In4Ga2Sb3As3 in P-4m2 by r2SCAN meta-GGA => E_f -0.3 eV atom⁻¹
C22H10Cl4N2 in P-1, 1.5 GPa by r2SCAN+rVV10 (remark: doubtful) => hole effective mass (harmonic mean over directions) 1.719 m_0
CuPt4Ni3 in I4/mmm by r2SCAN meta-GGA => C13 189.8 GPa, C33 278.6 GPa, C44 124.4 GPa, max. atomic spin moment ms 1.011 μ_B, Hill-averaged Poisson ratio 0.322, polycrystalline longitudinal elastic wave velocity vl 4.676 km s⁻¹
Nb6MnMg in Pm-3 by PET-OMat-S (machine-learned potential) => polycrystalline longitudinal elastic wave velocity vl 5.263 km s⁻¹, transverse acoustic velocity vT in polycrystalline form 2.115 km s⁻¹, elastic Debye temperature θD 274.5 K
Be8HfNb3 in Fmmm by HISS => density of electronic states g(E) within roughly 0.4 eV on either side of the Fermi level 0.281 states/eV per atom
SrNbPSe2 in P4/mmm by MS-PBEl (remark: doubtful) => density of electronic states g(E) within roughly 0.2 eV on either side of the Fermi level 0.375 states/eV per atom
Sc2CuAgTe4 in Ima2 by HSE06 hybrid DFT => calculated bandgap energy 1.1 eV
PtCuO2 in P2/m, on the lattice of PtAgO2 by r2SCAN meta-GGA => calculated bandgap energy 0.1 eV
ZnInGaSe3Te in P1, ordering with P1 symmetry, 67% of pairs unlike by r2SCANh (remark: doubtful: it includes the strain energy of another functional's geometry) => relative energy taking the P1 atomic ordering with 100% unlike-species pairs as zero 5.776 meV per atom
cubic Laves phase LaIr2 by r2SCAN meta-GGA => compression modulus 188 GPa
La6In2GaGe in F222 by r2SCAN meta-GGA => unit-cell parameter a 7.343 Å, cell parameter along the b axis 9.709 Å, c lattice constant 16.94 Å, theoretical density 6.630 g/cc, mean nearest-neighbour (NN) spacing 3.130 Å
YSeCl in Pmmn by DFT-LDA => E_f -2.2 eV atom⁻¹